DFT results

Q: What does r²SCAN give for LuRhO3 (space group Pnma)?
A: The distance to the next valence band is 0.00 eV.

Q: What does r²SCAN+rVV10 give for Hg2GaBr (space group P21/m)?
A: The width of hyperbolic range is 0.34 eV and the mean interband ε2 from 800 to 2500 nm is 3.0.

Task: estimate the r²SCAN result for Y3PdGa3Si2 (space group P-62m, No. 189).
Answer: resistivity times mean free path along worst axis 24.9 ×10⁻¹⁶ Ω m²

Q: What does r²SCAN give for LaY2Mg (space group P4/mmm, No. 123)?
A: The interband ε2 (0.5 eV) is 37, the interband ε2 (0.75 eV) is 32, the interband ε2 (1 eV) is 37, the interband ε2 (1.25 eV) is 29, the interband ε2 (1.5 eV) is 23 and the interband ε2 (2 eV) is 21.

Task: estimate the r²SCAN result for Cu2Au2Zn7 (space group C2/m).
Answer: interband ε2 (3 eV) 13 and interband ε2 (5 eV) 4.2

Q: What does r²SCAN give for ZrIr2Si2 (space group P4/nmm, No. 129)?
A: The wavelength (dip in reflectance) is 660 nm and the reflectance (dip in reflectance) is 42 %.

Task: estimate the r²SCAN result for Rh7Pt5 (space group C2/m, No. 12).
Answer: states at Fermi level with spin-orbit coupling 1.48 per eV per atom and cohesive energy with spin-orbit coupling 5.24 eV/atom

Q: What does r²SCAN give for Ag3Co(CN)6 (space group P-31m, No. 162)?
A: The hole mass (in the ab plane) is 1.9 m_e and the hole mass (along c) is 4.1 m_e.